Simulation summary

With SOGGA, we obtain for HfSn3S7Te [P3m1] a computed band gap of 0.0 eV.